TiTaFeCo in F-43m, under biaxial strain of -3% in the (001) plane by mBEEF (remark: doubtful) → energy difference ΔE with respect to the unstrained lattice 27.49 meV per atom, average in-plane stress (tensile positive) -10.25 GPa
W3CrO12 in Cm, under biaxial strain of +3% in the (001) plane by DFT-r2SCAN → energy difference ΔE with respect to the unstrained lattice 7.647 meV per atom, average in-plane stress (tensile positive) 3.960 GPa
Cu2HgSiO4 in Pmn21, -0.75% strain applied along the [010] axis by optB88-vdW → energy difference ΔE with respect to the unstrained lattice 0.124 meV per atom, uniaxial stress (+ tensile, − compressive) -0.449 GPa
Ta7Co in Pm-3, under biaxial strain of -0.75% in the (001) plane by EAM (force field) → energy difference ΔE with respect to the unstrained lattice 1.955 meV per atom, average in-plane stress (tensile positive) -2.388 GPa
Li2HPS4 in P1, -3% [100] uniaxial strain, lateral dimensions fixed by DFT-PBEsol → energy difference ΔE with respect to the unstrained lattice 1.854 meV per atom, uniaxial stress (+ tensile, − compressive) -1.008 GPa
KRb5Ag2Br4 in C2/m, -1.5% strain applied along the [100] axis by DFT-PBEsol → energy difference ΔE with respect to the unstrained lattice 0.297 meV per atom, uniaxial stress (+ tensile, − compressive) -0.153 GPa
CaCuAsF in P4/nmm, +1% uniaxial strain along [100], other dimensions held by PET-OMat-S (machine-learned potential) → energy difference ΔE with respect to the unstrained lattice 0.517 meV per atom, uniaxial stress (+ tensile, − compressive) 0.981 GPa
In3Ga4SbAs6 in Cm, under biaxial strain of +2% in the (001) plane by DFT-PBEsol → energy difference ΔE with respect to the unstrained lattice 7.502 meV per atom, average in-plane stress (tensile positive) 2.379 GPa